r2SCAN run on Zr3ScPt4Pd8 (I4/mmm, No. 139) finished: ΔEf = -1.0 eV atom⁻¹
PBEsol run on Mo2CoPt2CuAl2 (P-4m2, No. 115) finished: ΔEf = -0.2 eV atom⁻¹
r2SCAN run on Zr2NiPd (Pmc2_1, No. 26) finished: ΔEf = -0.5 eV atom⁻¹
r2SCAN run on NiCuAl (Imma, No. 74) finished: ΔEf = -0.1 eV atom⁻¹
r2SCAN run on BaSrIrO4 (Cmmm, No. 65) finished: ΔEf = -2.2 eV atom⁻¹
r2SCAN run on MgCdY6Al4 (P4/mmm) finished: ΔEf = -0.4 eV atom⁻¹
PET-OMat-S (machine-learned potential) run on Sr6AgPt (P3, No. 143) finished: ΔEf = -0.3 eV atom⁻¹
PET-OMat-S (machine-learned potential) run on NiCuAl2 (Cmme, No. 67) finished: ΔEf = -0.4 eV atom⁻¹